Simulation summary

KLaGeS4 in P21
functional: hybrid DFT (HSE06)
computed smallest direct band-gap energy Eg,dir: 3.50 eV
computed SOC-corrected band gap: 3.33 eV
measured: band gap = 3.4 eV (monoclinic)